{"compound": "Al2NP", "space_group": "P4/mmm", "method": "DFT-PBEsol", "density of states within about 0.2 eV of the Fermi energy [states/eV per atom]": 0.135}
{"compound": "AgAu₂Ga", "space_group": "F4̄3m, cubic", "method": "DFT-PBEsol", "density of states within about 0.2 eV of the Fermi energy [states/eV per atom]": 0.360, "average band velocity magnitude at EF [10⁵ m/s]": 9.023}
{"compound": "MoAs2", "space_group": "C2/m", "system": "+1.8% shear strain between [001] and [010]", "method": "DFT (LDA)", "density of states within about 0.2 eV of the Fermi energy [states/eV per atom]": 0.337, "strain-induced change in total energy [meV atom⁻¹]": 1.300, "shearing stress [GPa]": 1.415}
{"compound": "Hf₂Hg", "space_group": "I4/mmm, tetragonal", "method": "DFT-PBE", "density of states within about 0.2 eV of the Fermi energy [states/eV per atom]": 0.787, "average band velocity magnitude at EF [10⁵ m/s]": 3.602}
{"compound": "NbTiO₄", "space_group": "P4/mmm, tetragonal", "system": "uniaxial strain ε = +0.8% along [001]", "method": "DFT (LDA)", "density of states within about 0.2 eV of the Fermi energy [states/eV per atom]": 0.709, "spin polarisation near the Fermi level [%]": 67.68, "maximum site-projected spin moment [μ_B]": 0.440}
{"compound": "GST-124 (GeSb₂Te₄)", "space_group": "R3̄m, rhombohedral", "system": "+1.5% (101̄0) biaxial strain, out-of-plane dimension fixed", "method": "DFT-PBE", "remark": "doubtful", "density of states within about 0.2 eV of the Fermi energy [states/eV per atom]": 0.269}
{"compound": "Ba2HfNbO6", "space_group": "P4/mmm", "method": "LAK", "density of states within about 0.2 eV of the Fermi energy [states/eV per atom]": 0.238}
{"compound": "cupric sulfide (CuS)", "space_group": "P4₂/mmc, tetragonal", "method": "DFT (LDA)", "density of states within about 0.2 eV of the Fermi energy [states/eV per atom]": 0.359, "average band velocity magnitude at EF [10⁵ m/s]": 6.716}
{"compound": "Ru₂Cu", "space_group": "P4/mmm, tetragonal", "method": "DFT-PBE", "density of states within about 0.2 eV of the Fermi energy [states/eV per atom]": 1.567}
{"compound": "LiAlPBr", "space_group": "R3m", "method": "DFT (LDA)", "density of states within about 0.2 eV of the Fermi energy [states/eV per atom]": 0.313, "average band velocity magnitude at EF [10⁵ m/s]": 2.486}
{"compound": "TaWN₂", "space_group": "P6̄m2, hexagonal", "method": "AM05", "density of states within about 0.2 eV of the Fermi energy [states/eV per atom]": 0.398, "average band velocity magnitude at EF [10⁵ m/s]": 5.841}
{"compound": "B2 NiSi", "space_group": "Pm-3m", "method": "SCAN", "density of states within about 0.2 eV of the Fermi energy [states/eV per atom]": 0.238}